Simulation summary

According to HSE06, neutral interstitial lithium in SrNaAs in F-43m (24-atom cell) (remark: doubtful) has a net spin magnetic moment per cell of 0.500 μB and a highest spin magnetic moment among all atomic sites of 0.011 μB.
According to r2SCAN+rVV10, a substitutional antimony impurity at the silicon site in SrSiO3 in Pna21 (1 in 8) has a net spin magnetic moment per cell of 1 μB and a highest spin magnetic moment among all atomic sites of 0.283 μB.
At the HSE06 level, As substituting for Te (site 3 of 6) in MgCd2Zn3Te6 in Pmm2 (1 in 12) (remark: doubtful) shows a net spin magnetic moment per cell of 0.000 μB and a highest spin magnetic moment among all atomic sites of 0.000 μB.
According to rev-vdW-DF2+U, Cl substituting for Se in UOSe in P4/nmm (25% Cl) has a net spin magnetic moment per cell of 8.889 μB and a highest spin magnetic moment among all atomic sites of 2.600 μB.